VPt4Pd2 (001) [C2/m], 12.2 Å thin film by r2SCAN+SOC -> density of states N(E) averaged over approximately E_F ± 0.2 eV 1.081 states/eV per atom
RhPt (110) [I41/amd], 5.4 Å thin film by r2SCAN+SOC -> density of states N(E) averaged over approximately E_F ± 0.2 eV 1.982 states/eV per atom
CoNi2Al2 (10-11) [R-3m], 9.1 Å thin film by HSE12s -> density of states N(E) averaged over approximately E_F ± 0.2 eV 0.247 states/eV per atom, spin polarization near E_F 0.35 %, highest spin magnetic moment among all atomic sites 1.840 μB
La6IrCo [R-3] by HISS -> density of states N(E) averaged over approximately E_F ± 0.2 eV 0.761 states/eV per atom
Ru2NiGeSi2 (110) [P4/mmm], 4.2 Å thin film by BEEF-vdW -> density of states N(E) averaged over approximately E_F ± 0.2 eV 0.508 states/eV per atom
InAuCuBi [P3m1] by PBEsol -> density of states N(E) averaged over approximately E_F ± 0.2 eV 0.334 states/eV per atom, Fermi-surface average of v_F 10.36 10⁵ m/s
SrAg2GaSi [I4mm] by HSE06 -> density of states N(E) averaged over approximately E_F ± 0.2 eV 0.305 states/eV per atom
Sc2CoAl4Ge2 (100) [I4/mmm], 8.0 Å thin film by HSE06 -> density of states N(E) averaged over approximately E_F ± 0.2 eV 0.444 states/eV per atom
Co2Ge (dicobalt germanide) [Pnma], (100) facet, 4.9 Å thin film by HISS -> density of states N(E) averaged over approximately E_F ± 0.2 eV 0.154 states/eV per atom, highest spin magnetic moment among all atomic sites 1.932 μB
ScFe4Si2 (001) [P42/mnm], 7.4 Å thin film by HSE06 -> density of states N(E) averaged over approximately E_F ± 0.2 eV 0.367 states/eV per atom, spin polarization near E_F -27.04 %, highest spin magnetic moment among all atomic sites 3.030 μB
YPd2ZnGa2 (10-10) [P-3m1], 11.0 Å thin film by r2SCAN -> density of states N(E) averaged over approximately E_F ± 0.2 eV 0.512 states/eV per atom
MgScPt (10-10) [P-62m], 18.4 Å thin film by HSE06 -> density of states N(E) averaged over approximately E_F ± 0.2 eV 0.545 states/eV per atom
Pd7InGe2 (100) [I4/mmm], 6.0 Å thin film by r2SCAN (remark: doubtful) -> density of states N(E) averaged over approximately E_F ± 0.2 eV 0.346 states/eV per atom
W2CoPt [I4/mmm] by HSE06 -> density of states N(E) averaged over approximately E_F ± 0.2 eV 0.475 states/eV per atom, Fermi-surface average of v_F 6.383 10⁵ m/s
MgLaIrGe2, (100) film, about 12 Å thick, with Y for the outermost La by PBEsol -> density of states N(E) averaged over approximately E_F ± 0.2 eV 0.544 states/eV per atom
TiW3 [Immm] by r2SCAN -> density of states N(E) averaged over approximately E_F ± 0.2 eV 0.721 states/eV per atom, Fermi-surface average of v_F 4.495 10⁵ m/s